At the RPBE level, interstitial F diffusion along the Σ5 (310)[001] symmetric tilt boundary of CsCl-type IrAl (remark: not checked against measurements) shows a segregation energy from the same defect in bulk IrAl (negative if bound) of -3.44 eV.